First-principles data

| Crystal | Space group | System | Theory | Remark | Result |
|---|---|---|---|---|---|
| interstitial O at the asymmetric 53° grain boundary (12 -10 -2 3)/(-4 -6 10 13) in hcp Ru | - | site ranked 65 of 161 from the most stable by a learned potential, 0.77 solute atoms per nm² | r2SCAN meta-GGA | - | shortest O-Ru distance 1.95 Å; Bader charge of the O solute -0.99 e; Voronoi volume of the O solute 10.8 Å³ |
| H interstitial at the asymmetric Σ75 (3 -4 0)/(2 -11 10) grain boundary in bcc Mo (52.2°) | - | MLIP stability rank 3/210 (rank 1 most stable), solute coverage 0.67 atoms/nm² | r2SCAN + Landauer transport | this method missed its lab check on pure metals' clean boundaries | specific resistance added to the clean boundary's 0.006 fΩ m²; specific resistance 0.950 fΩ m²; mean electron reflection probability (incident from the (3 -4 0) grain) 53.2 %; mean electron reflection probability (incident from the (2 -11 10) grain) 52.4 %; Landauer conductance per area 0.5558 ×10¹⁵ S/m² |
| sinoite (disilicon dinitride oxide) | - | cobalt in an interstitial position | HSE06 hybrid DFT | a lower state may be missing; less sure for a partly filled d or f shell; the host's gap may be too narrow; this method missed its lab check | transition level above valence band (+2/+1) 1.89 eV; transition level below conduction band (+2/+1) 4.70 eV; transition level above valence band (+1/-1) 4.65 eV; transition level below conduction band (+1/-1) 1.95 eV; transition level above valence band (-1/-2) 5.49 eV; transition level below conduction band (-1/-2) 1.10 eV |
| electron-attachment-induced fragmentation of vapor-phase GeHBr3 into GeBr3⁻ and neutral H | - | - | r2SCAN-D4//ωB97X-D3(BJ) | not checked against measurements | thermochemical threshold energy at 0 K -0.73 eV |
| an O vacancy near the interface of amorphous SiO2 on amorphous InGaZnO4 (model 2) | - | 4.4 Å into the amorphous SiO2 from interface 1, at a site bonded to 2 Si | TASK | one site in one model; a metastable level in HSE06; the same calculation in HSE06 missed its lab check | transition level above valence band of amorphous InGaZnO4 (+1/0) 1.04 eV |
| gaseous CHFCl⁺ | - | singlet, cation of: chlorofluoromethyl radical | ωB97X-D3(BJ) | - | zero-point energy 0.528 eV |
| neutral Zn atom interacting with a neutral Bi atom in vacuum | - | for the lowest-energy unrestricted determinant found | scalar-relativistic r2SCAN | - | expectation value of S² (0.35 Å apart) 3.78; expectation value of S² (0.4 Å apart) 1.76; expectation value of S² (0.45 Å apart) 0.75; expectation value of S² (0.5 Å apart) 0.76; expectation value of S² (0.6 Å apart) 0.75; expectation value of S² (0.7 Å apart) 0.75 |
| transition state of the gas-phase ligand exchange Pt(acac)2 + AlH(CH3)2 → PtH(acac) + Al(acac)(CH3)2 | - | singlet path; acac: acetylacetonate | ωB97X-D3(BJ) | - | magnitude of the imaginary frequency 271 cm-1; total Hirshfeld charge on the first reactant's atoms 0.27 e |
| SrAg2Ge2 | I4/mmm | - | r2SCAN meta-GGA | not checked against measurements | share of the projected density of states at the Fermi level (Sr s orbitals) 2 %; share of the projected density of states at the Fermi level (Sr p orbitals) 1 %; share of the projected density of states at the Fermi level (Sr d orbitals) 7 %; share of the projected density of states at the Fermi level (Ag s orbitals) 4 %; share of the projected density of states at the Fermi level (Ag p orbitals) 5 %; share of the projected density of states at the Fermi level (Ag d orbitals) 11 % |
| Si(100)-(2×1) with the dangling bond of every dimer atom saturated by one H | - | C atom (in C2HF3O2; bonded to 2 O and C, and to Si of the surface) of reacted CF3COOH (inserted into a surface Si-Si bond), adsorbate coverage of 0.85 per nm² | r2SCAN on r2SCAN+rVV10 geometries | other products may be lower | Bader charge of C (ground state) 0.59 e; Bader charge of C (with the core hole, counting its charge) -0.14 e; adsorbate's gain of Bader electrons with the core hole (which overstates the charge transfer) 0.34 |
| monoclinic hafnium oxide | - | fluorine at the oxygen position adjacent to carbon at the oxygen position, charge 0, spin 1/2, on the O site with 4 Hf at a mean 2.20 Å and the O site with 3 Hf at a mean 2.08 Å, about C1 symmetry, nucleus: O with 3 Hf at 2.04 to 2.16 Å, 2.99 Å from the atom with the most spin | PBEsol on HSE06 geometries | this charge is never the stable one | isotropic ¹⁷O hyperfine coupling a -3.81 MHz; axial ¹⁷O hyperfine coupling b (A∥ = a + 2b) -3.82 MHz; quadrupole coupling eQVzz/h of ¹⁷O -0.57 MHz; net spin on the atom (in its Voronoi cell) 0.027 electrons |
| Ca-substituted m-phase Hf0.5Zr0.5O2 (P21/c) with a Ca cation fraction of 3.12% and a compensating O-vacancy fraction of 1.56% | - | zero stress, one Zr16Hf15CaO63 special quasirandom structure (SQS) | DFT-LDA | not checked against measurements | energy relative to the polar Pca21 phase -36.7 meV per formula unit |
| wurtzite GaN with Li on 8.33% of the cation sites and Nb on 8.33% of the cation sites | - | stress-free, one quasi-random Ga40Li4Nb4N48 cell, uniform polarization reversal through the layered hexagonal structure | DFT-LDA | the same calculation in r2SCAN+rVV10 missed its lab check; real films switch at far lower fields | intrinsic coercive field from the path's steepest slope (forward) 25.3 MV/cm; intrinsic coercive field from the path's steepest slope (backward) 25.0 MV/cm |
| low-density a-InGaZnO4 model with ρ = 4.75 g·cm⁻³ | - | O atom (neighbours Ga at 1.86 Å (which has 4 O), Ga at 1.95 Å (4 O), In at 2.05 Å (5 O)), undefected host, quenched structure no. 1 | LAK ΔSCF on r2SCAN geometries | not checked against measurements; a learned potential made the glass | core-level O 1s binding-energy shift (relative to its element's mean in the defect-free film) 0.66 eV |
| gas-phase dissociative electron attachment e⁻ + C3H8 → iPr⁻ + H | - | parent molecule: propane | B2GP-PLYP-D3(BJ)//ωB97X-D3(BJ) | not checked against measurements | thermochemical threshold energy at 0 K 4.41 eV |
| NiSi2(001)/Pca2_1-HfO2(001)/NiSi2(001) junction in short circuit with Ni termination of both electrodes | - | 8 cation planes thick, fluorite-type NiSi2 strained to fit the film, abrupt single-domain model, polarization counted from cubic fluorite, planes counted from the interface that the polarization points away from | r2SCAN+rVV10 | not checked against measurements; the electrode is strained by up to 6.7% | out-of-plane polar cation-anion offset in cation plane 2 0.30 Å; out-of-plane polar cation-anion offset in cation plane 3 0.31 Å; out-of-plane polar cation-anion offset in cation plane 4 0.31 Å; out-of-plane polar cation-anion offset in cation plane 5 0.31 Å; out-of-plane polar cation-anion offset in cation plane 6 0.32 Å; out-of-plane polar cation-anion offset in cation plane 7 0.35 Å |
| amorphous SiO2 with 4.1 OH per nm², carrying the product of O-H* + Ru(EtCp)(dmpd) → O-Ru(EtCp)* + Hdmpd | - | H2 adsorbed, 1.45 nm² periodic slab model | transition-state theory on HSE06-D3(BJ)//r2SCAN+rVV10 | not checked against measurements; one patch of a glass that a learned potential made; the precursor's own reaction is doubtful; the slab has a lower form | Arrhenius activation energy of molecular desorption (250 °C) 0.30 eV; log10 of the rate constant of molecular desorption in s⁻¹ (150 °C) 11.7; log10 of the rate constant of molecular desorption in s⁻¹ (250 °C) 12.4; log10 of the rate constant of molecular desorption in s⁻¹ (350 °C) 12.8; log10 of the rate constant of molecular desorption in s⁻¹ (450 °C) 13.2 |
| diffusion of the interstitial N in bulk L12 Al3Sc | - | - | RPBE | not checked against measurements | migration barrier 0.90 eV |
| B20 CoSi | P213 | Pd on Co's site | r2SCAN meta-GGA | not checked against measurements | relaxation volume 6.3 Å³; slope of the formation energy with tensile biaxial strain in the (001) plane -120 meV/%; slope of the formation energy with tensile strain under uniaxial stress along [100] -43 meV/% |
| amorphous 2:1:1 indium-gallium-zinc oxide | - | O atom (bonded to 2 In, 1 Ga and 1 Zn; 2.60 Å from the defect) at an O vacancy (charge +2; the missing O was bonded to 1 In, 1 Ga and 1 Zn; nearest metals Ga at 2.1 Å, Zn at 2.1 Å, In at 2.3 Å, In at 3.7 Å and In at 3.8 Å) | LAK on r2SCAN geometries | such values missed their lab check; a learned potential made the glass | quadrupole coupling C_Q of ¹⁷O 3.63 MHz |
| wurtzite gallium nitride | P63mc | fluorine at the nitrogen position adjacent to boron at the gallium position, most favourable atomic arrangement for each defect charge | HSE06 hybrid DFT | its two charges lie on unlike sites or axes; a charge isn't stable at this strain; not checked against measurements | transition level above the valence band top at +2% biaxial strain in the (001) plane (+2/0) 3.064 eV |
| tungsten disilicide | I4/mmm | γ-line for a rigid shift of 1/2[1-11] on the (110) plane, slip between atomic layers 2.20 Å apart, 3% compression along the plane normal, energies as enthalpies at fixed normal stress | r2SCAN meta-GGA | not checked against measurements | unstable stacking fault energy (relaxed only along the normal) 2871 mJ/m²; fraction of the slip at the energy's maximum (relaxed only along the normal) 0.27; greatest restoring stress (relaxed only along the normal) 36.63 GPa |
| gaseous NbO(OH) | - | name: hydroxooxoniobium | ωB97M-V//ωB97X-D3(BJ) | not checked against measurements; spin-contaminated | vertical electron affinity 0.94 eV |
| electron-impact ion-pair formation from gas-phase AlOCl giving AlCl⁺ and O⁻ | - | - | PBE0-D3(BJ)//ωB97X-D3(BJ) | not checked against measurements | thermochemical threshold energy at 0 K 11.91 eV |
| β-gallium oxide | - | gallium vacancy defect adjacent to nitrogen at the oxygen position, charge +4, at a 4-fold site of Ga and a 4-fold site of O, C1 but nearly Cs symmetry, local vibrational mode: the 2nd highest of 3 | r2SCAN meta-GGA | - | share of the mode's kinetic energy (on the defect's N) 0.74; share of the mode's kinetic energy (on an O 1.26 Å from the defect's N, the higher in share of 2 such) 0.12; share of the mode's kinetic energy (on an O 1.26 Å from the defect's N, the lower in share of 2 such) 0.12 |
| clean α-Al2O3(0001) surface | - | reacted EtCOOH (split into C3H5O2 (on Al) and H (on O)), adsorbate coverage of 0.73 per nm² | r2SCAN on r2SCAN+rVV10 geometries | other products may be lower | shift of the vacuum level by the adsorbate (relative to the adsorbate-free surface) -0.21 eV |
| electron-attachment-induced fragmentation of vapor-phase ZrH2F2 into ZrHF2⁻ and neutral H | - | - | B2GP-PLYP-D3(BJ)//ωB97X-D3(BJ) | not checked against measurements | thermochemical threshold energy at 0 K 2.25 eV |
| Sn interstitial inside the layer of free-standing monolayer 1T-SnS2 | - | - | r2SCAN+rVV10 | the same atoms are lower as another defect; not checked against measurements | formation energy when neutral (from α-Sn) 2.27 eV; formation energy when neutral (Sn-rich) 2.27 eV; formation energy when neutral (S-rich) 3.65 eV |
| InGaZnO4 (space group R3m) doped with 3.1×10²¹ cm⁻³ Hf on 25% of the Ga sites | - | crystal with separate Ga and Zn layers, neutral dopants in a periodic supercell, undoped r2SCAN lattice parameters, without SOC | r2SCAN meta-GGA | not checked against measurements; the Fermi level is uncertain | Fermi level above the conduction band edge 1.917 eV |
| freestanding (100)-oriented rutile TiO2 (P42/mnm) film 6 cation layers thick | - | (2×2) surface cell of 54 Å², 8 H2O adsorbed per side | one-shot HSE06 on r2SCAN+rVV10 orbitals and geometries | not checked against measurements; some molecules are loosely bound and turn easily; sensitive to the arrangement of H; one-shot gaps come out too wide in this compound; the k-mesh can miss a band edge | electron affinity (mean of both faces) 3.06 eV; calculated band gap (counting any surface states) 3.99 eV |
| second transition state in the aqueous cleavage of the Si-O bond of SiF3-OH by acid hydrolysis with H3O⁺ | - | 3 further explicit waters, etchant at 1 mol/L, associative path; at this point: 2 H transfers | ωB97M-V/SMD//B3LYP-D4 | - | Si-O Wiberg bond order (bond to the leaving group) 0.60; intrinsic atomic orbital charge on the central Si 2.04 e; intrinsic atomic orbital charge on the leaving O -0.84 e |
| a free-standing (001) film of 2 cation layers cut from polar orthorhombic (Pca21) Hf0.5Zr0.5O2 | - | polar axis c, Hf and Zr in alternate planes, with 1 × (OH⁻ added on the positive face and H⁺ added on the negative face) per 26 Å² cell | one-shot HSE06 on r2SCAN+rVV10 orbitals and geometries | not checked against measurements; it may have no barrier to the lower form; only metastable | surface energy (mean of both faces, relative to the crystal and free H2O at 0 K) 1.08 J/m²; energy relative to the bulk monoclinic (P21/c) phase and free H2O at 0 K 960.4 meV per cation |